crystal & symmetry & functional & result \\
\hline
MgNi6As4 & P-6m2 & r2SCAN & per-atom electron population of the occupied Ni(3d) states 8.9; nickel 3d band centre (filled states only, Fermi level at zero) -2.30 eV; per-atom electron population of the occupied As(4s) states 1.7; arsenic 4s band centre (filled states only, Fermi level at zero) -12.42 eV; per-atom electron population of the occupied As(4p) states 3.9; arsenic 4p band centre (filled states only, Fermi level at zero) -4.95 eV \\
monoclinic Fe$_{2}$Co$_{2}$Ni$_{5}$ & C2/m & r2SCAN & site-projected magnetic moment of Fe 3.05 Bohr magnetons; site-projected magnetic moment of Co 1.94 Bohr magnetons \\